Simulation summary

1. initially bare TiN(100), then modified (N replaced by 3 Cl: 1.4 per nm²), recoil ejection of Cl from the surface, kick along the outward normal to the Cl atom, which has 4 Cl-Ti bonds to the surface and lies 0.95 Å below the highest atom, 0.71 nm² cell at 0 K: r2SCAN+rVV10 on r2SCAN geometries (remark: not checked against measurements) energy cost of removing a neutral chlorine atom with all atomic positions fixed 4.76 eV
2. hydroxylated α-Al2O3(1-102), with 4.1 terminal OH and 4.1 bridging OH per nm², recoil ejection of OH from the surface, kick along the outward normal to the group OH as a whole, which has 1 O-Al bond to the surface and whose O lies 0.75 Å below the highest atom, 1.22 nm² cell at 0 K: r2SCAN+rVV10 on r2SCAN geometries (remark: not checked against measurements) rigid separation energy of neutral OH from the surface (no atoms relaxed) 6.26 eV
3. Si(100)-(2×1):H surface (initially one H per dimer atom) with HF added at a coverage of 3.4 nm⁻², recoil ejection of SiF3 from the surface, kick along the outward normal to the group SiF3 as a whole, which has 1 Si-Si bond to the surface and whose Si lies 1.08 Å below the highest atom, 1.18 nm² cell at 0 K: PBEsol on r2SCAN geometries (remark: the same calculation in r2SCAN missed its lab check on differences between elements' cohesive energies) rigid separation energy of neutral SiF<sub>3</sub> from the surface (no atoms relaxed) 3.27 eV
4. Br/Cu(111) at a coverage of 9.1 atoms/nm², recoil ejection of Br from the surface, kick along the outward normal to the Br atom, which has 1 Br-Cu bond to the surface and is outermost, 0.66 nm² cell at 0 K: RPBE on r2SCAN geometries (remark: the same calculation in r2SCAN missed its lab check on differences between elements' cohesive energies) energy cost of removing a neutral bromine atom with all atomic positions fixed 1.98 eV
5. fluorinated monoclinic ZrO2(001), with 7.5 bridging F per nm², recoil ejection of F from the surface, kick along the outward normal to the F atom, which has 2 F-Zr bonds to the surface and is outermost, 1.07 nm² cell at 0 K: r2SCAN+rVV10 on r2SCAN geometries (remark: not checked against measurements) energy cost of removing a neutral fluorine atom with all atomic positions fixed 7.11 eV
6. initially bare Ru(0001), then modified (added Cl: 11.9 per nm²), recoil ejection of Cl from the surface, kick along the outward normal to the Cl atom, which has 1 Cl-Ru bond to the surface and is outermost, 0.76 nm² cell at 0 K: PBEsol on r2SCAN geometries (remark: the same calculation in r2SCAN missed its lab check on differences between elements' cohesive energies) energy cost of removing a neutral chlorine atom with all atomic positions fixed 3.25 eV
7. α-cristobalite SiO2(101) with 4.9 Si-H per nm², recoil ejection of H from the surface, kick along the outward normal to the H atom, which has 1 H-Si bond to the surface and is outermost, 1.63 nm² cell at 0 K: DFT-r2SCAN (remark: not checked against measurements) energy cost of removing a neutral hydrogen atom with all atomic positions fixed 4.29 eV
8. rearranged form of bare monoclinic HfO2(001), recoil ejection of O from the surface, kick along the outward normal to the O atom, which has 2 O-Hf bonds to the surface and is outermost, 1.06 nm² cell at 0 K: RPBE on r2SCAN geometries (remark: not checked against measurements) energy cost of removing a neutral oxygen atom with all atomic positions fixed 9.10 eV
9. β-Si<sub>3</sub>N<sub>4</sub>(0001) slab carrying 6.0 OH and 6.0 NH per square nanometer, recoil ejection of NH from the surface, kick along the outward normal to the group NH as a whole, which has 2 N-Si bonds to the surface and whose N lies 1.35 Å below the highest atom, 1.50 nm² cell at 0 K: r2SCAN+rVV10 on r2SCAN geometries (remark: not checked against measurements) rigid separation energy of neutral NH from the surface (no atoms relaxed) 7.68 eV
10. bare Au(111) slab, recoil ejection of Au from the surface, kick along the outward normal to the Au atom, which has 9 Au-Au bonds to the surface and is outermost, 0.87 nm² cell at 0 K: DFT-r2SCAN (remark: this method missed its lab check on differences between elements' cohesive energies) energy cost of removing a neutral gold atom with all atomic positions fixed 4.15 eV
11. fluorinated MgO(111), with 13.1 bridging F per nm², recoil ejection of MgF from the surface, kick along the outward normal to the group MgF as a whole with ligands that it shared with its neighbours, which has 3 Mg-O, 2 Mg-F and 2 F-Mg bonds to the surface and whose Mg lies 0.96 Å below the highest atom, 0.91 nm² cell at 0 K: PBEsol on r2SCAN geometries (remark: not checked against measurements) rigid separation energy of neutral MgF from the surface (no atoms relaxed) 10.39 eV
12. Ge(100)-(2×1), with one SH and one H on each dimer, and every SH on the same side of the row, recoil ejection of SH from the surface, kick along the outward normal to the group SH as a whole, which has 1 S-Ge bond to the surface and whose S lies 0.23 Å below the highest atom, 1.28 nm² cell at 0 K: PBEsol on r2SCAN geometries (remark: the same calculation in r2SCAN missed its lab check on differences between elements' cohesive energies) rigid separation energy of neutral SH from the surface (no atoms relaxed) 3.27 eV
13. initially bare W(110), then modified (added O: 3.5 per nm²), recoil ejection of O from the surface, kick along the outward normal to the O atom, which has 3 O-W bonds to the surface and is outermost, 0.85 nm² cell at 0 K: r2SCAN+rVV10 on r2SCAN geometries (remark: the same calculation in r2SCAN missed its lab check on differences between elements' cohesive energies) energy cost of removing a neutral oxygen atom with all atomic positions fixed 7.59 eV
14. Si0.5Ge0.5(100)-(2×1), with one H on each dimer atom, then modified (added HF: 0.8 per nm²), recoil ejection of F from the surface, kick along the outward normal to the F atom, which has 1 F-Si bond to the surface and lies 0.76 Å below the highest atom, 1.22 nm² cell at 0 K: PBEsol on r2SCAN geometries (remark: not checked against measurements) energy cost of removing a neutral fluorine atom with all atomic positions fixed 6.32 eV
15. amorphous Si2N2O with 1.7 NH2, 3.4 OH and 3.4 NH per nm², recoil ejection of OH from the surface, kick along the outward normal to the group OH as a whole, which has 1 O-Si bond to the surface and whose O lies 1.02 Å below the highest atom, 1.18 nm² cell at 0 K: PBEsol on r2SCAN geometries (remark: not checked against measurements; a learned potential made the glass) rigid separation energy of neutral OH from the surface (no atoms relaxed) 6.33 eV